We ran r2SCAN fit to orders on hexagonal CsCo2O(BO3) (P-62c) (transition: Néel) and found that its molecular-field Néel point (fit to ordered spin states) is 225 K, its Curie-Weiss temperature from energy mapping is -233 K, its magnon bandwidth from energy mapping is 20 meV and its spin-wave speed c from a spin model fitted to the energies of magnetic orderings is 7.9 km s⁻¹.
When orthorhombic LiCoO2 (lithium cobaltate) (Pna21) (transition: Néel) is calculated with r2SCAN+U fit to orders, the molecular-field Néel point (fit to ordered spin states) is 570 K, the Curie-Weiss temperature from energy mapping is -650 K, the magnon bandwidth from energy mapping is 73 meV and the spin-wave speed c from a spin model fitted to the energies of magnetic orderings is 24.7 km s⁻¹.
When tetragonal CuFeS2 (copper iron disulfide) (I-42d) (transition: Néel) is calculated with r2SCAN fit to orders, the molecular-field Néel point (fit to ordered spin states) is 1463 K and the Curie-Weiss temperature from energy mapping is -1741 K.
When tetragonal Mg4Ni3O8 (I4/mmm) (transition: Néel) is calculated with r2SCAN+U fit to orders, mean field, the molecular-field Néel point (fit to ordered spin states) is 457 K.
We ran r2SCAN fit to orders on tetragonal La2Mn2O2S3 (I-4m2) (transition: Néel) and found that its molecular-field Néel point (fit to ordered spin states) is 448 K, its Curie-Weiss temperature from energy mapping is -896 K and its magnon bandwidth from energy mapping is 68 meV.
We ran r2SCAN+U fit to orders on Mn2CrCl6 (Pnnm) (transition: Néel) and found that its molecular-field Néel point (fit to ordered spin states) is 97 K, its Curie-Weiss temperature from energy mapping is -86 K, its magnon bandwidth from energy mapping is 12 meV and its spin-wave speed c from a spin model fitted to the energies of magnetic orderings is 4.8 km s⁻¹.
When orthorhombic CsCoO2 (Pna21) (transition: Néel) is calculated with r2SCAN+U fit to orders, the molecular-field Néel point (fit to ordered spin states) is 1111 K, the Curie-Weiss temperature from energy mapping is -1196 K, the magnon bandwidth from energy mapping is 142 meV and the spin-wave speed c from a spin model fitted to the energies of magnetic orderings is 45.4 km s⁻¹.
When monoclinic ordered Cs0.5Na0.5FeO2 (P21) (transition: Néel) is calculated with r2SCAN fit to orders, mean field, the molecular-field Néel point (fit to ordered spin states) is 1885 K.
When tetragonal RaVN2F4 (I-4m2) (transition: Néel) is calculated with r2SCAN+U fit to orders, mean field, the molecular-field Néel point (fit to ordered spin states) is 306 K.
We ran r2SCAN+U fit to orders, mean field on tetragonal LiFeF4 (P-421m) (transition: Néel) and found that its molecular-field Néel point (fit to ordered spin states) is 206 K.
Experimentally, VF2 (P42/mnm) has a Curie-Weiss temperature of -90 K (rutile, magnetic susceptibility). We ran r2SCAN+U+rVV10 fit to orders on rutile-type vanadium difluoride (transition: Néel) and found that its molecular-field Néel point (fit to ordered spin states) is 30 K and its Curie-Weiss temperature from energy mapping is -21 K.